Simulation summary

r2SCAN+D3(BJ) gives PbSnI6 in R3 (-0.8% uniaxial strain along [11-20]) an electron band mass of 0.87 m_e. PBE+D3(BJ) gives HfPtS₄ in #10 an E_f of -0.99 eV/atom. HSE06 predicts that zirconium silicon telluride in #129 (-3% uniaxial strain along [110]) has a computed band gap Eg of 0.00 eV. r2SCAN gives Mg2NF in P-3m1 an electron band mass of 0.25 m_e.